Simulation summary

1. film of α-Bi2Ti4O11(20-1) on cubic Si(111), lattice match 3: r2SCAN+rVV10 shortest distance across 1.67 Å
2. Pbcn Mo2C(010) on P-1 HfZrO4(101) [baddeleyite (-101)]: r2SCAN+rVV10 shortest distance across 2.00 Å, interface dipole 1.27 eV
3. P63/mmc Ti3SiC2(0001) on P6322 CaTa4O11(10-12): r2SCAN+rVV10 shortest distance across 1.92 Å
4. P63/mmc PtSn(10-11) on Fm-3m CoO(100): r2SCAN+rVV10 shortest distance across 2.20 Å, interface dipole 1.09 eV
5. film of orthorhombic ZrGe2(010) on chalcopyrite CaGeN2(001): r2SCAN+rVV10 shortest distance across 2.26 Å, interface dipole 0.621 eV
6. film of fcc Au(111) on monoclinic YNbO4(010): r2SCAN+rVV10 shortest distance across 2.56 Å, interface dipole 0.569 eV
7. film of cubic ScPt3(100) on anti-Ruddlesden-Popper Ca4P2O(001): r2SCAN+rVV10 shortest distance across 2.50 Å, interface dipole 2.89 eV
8. P63/mmc Pt2B(10-10) on I-42d AgInS2(103): r2SCAN+rVV10 shortest distance across 1.83 Å, interface dipole -0.329 eV